First-principles data

compound	system	method	remark	Δμz per cell (TS − initial surface, z pointing out of the surface) [e Å]	net charge on the reacting Si atom at the transition state from Hirshfeld population analysis [e]	net charge on the reacting O atom at the transition state from Hirshfeld population analysis [e]	net charge on the reacting Br atom at the transition state from Hirshfeld population analysis [e]	net charge on the reacting H atom at the transition state from Hirshfeld population analysis [e]	Δμ per cell along the outward normal (final minus initial surface, any gaseous product removed) [e Å]
slab of Si0.5Ge0.5(100) with OH and H bonded to the Si and Ge atoms of each dimer, respectively, on alternating sides of the row	etch step (*Ge)(*GeH)(*Si)Si(OH) + HBr(g) → (*Ge)(*GeH)(*Si)SiBr + H2O(g) (HBr replacing OH), initial coordination shell of Si: O at 1.66 Å, Si at 2.36 Å, two Ge at 2.40 and 2.47 Å, rupture of the 1.66 Å bond, supercell area 1.22 nm²	r²SCAN+rVV10	one random arrangement of the alloy	-0.26	0.15	-0.14	-0.22	0.14	-0.14